First-principles data

- tetragonal NbP2Se8 (P-4n2, tetragonal): r2SCAN band gap Eg neglecting spin-orbit coupling (r2SCAN) 1.16 eV
- trigonal PbMgHgF6 (P-31c, trigonal): r2SCAN band gap Eg neglecting spin-orbit coupling (r2SCAN) 3.33 eV